DFT results

r2SCAN+rVV10 gives Na6MgO4 in P63mc a crystal density of 2.64 g/cm^3, a formation energy with respect to competing phases of 15 meV/atom and an energy of cohesion of 3.49 eV per atom.